Calculated properties

Crystal	Symmetry	System	Method	Result
polar orthorhombic hafnium dioxide	Pca2₁	complex of an Al-for-Hf substitution and a Si-for-Hf substitution, charge state -1, C1 symmetry	DFT-r2SCAN	interatomic distance d_Si–O from the defect Si, averaged over 4 adjacent O atoms 1.661 Å; total magnetic moment (spin contribution) 0 μB
θ-Al2O3	C2/m	Si on Al's site, charge +1, Cs symmetry	RPBE at r2SCAN's lattice	interatomic distance d_Si–O from the defect Si, averaged over 4 adjacent O atoms 1.655 Å